Cs₃S₄Se₂U₃ (space group #12) by DFT-PBE => heat of formation -1.31 eV/atom
Sr2CuAlO4 (space group Fmm2) by DFT-HSE06 => theoretical E_g^dir 4.05 eV
bismuth antimonide (BiSb) (space group #36), spin polarization neglected by r²SCAN+D4 => theoretical density 8.10 g/cc, D(E_F) 0.10 per eV per atom [experiment: BiSb (R-3m): density 8.392 g/cm³ (284.15 K, specific gravity of Bi-Sb alloy)]
AsNaNi (space group #129) by r²SCAN+rVV10 => net spin moment 0.00 μ_B/atom
O₆PbRe₂ (space group #123) by the learned potential PET-MAD, at its own relaxed structure and not DFT's => V (MLIP-relaxed) 12.90 Å^3/atom, E_form (relaxed and evaluated with an ML potential) -1.577 eV/atom, energy above hull after MLIP-only relaxation 61 meV atom⁻¹
Li2CoSn (space group F-43m) by DFT-PBE => net spin moment 0.00 μ_B/atom
Ag3Sb (space group Pm-3m) by DFT-r2SCAN => heat of formation 0.05 eV/atom [experiment: Ag3Sb (phase not stated): formation enthalpy -23 kJ/mol (298 K)]
high-temperature Br₆InLi₃ by HSEsol => net spin moment 0.00 μ_B/atom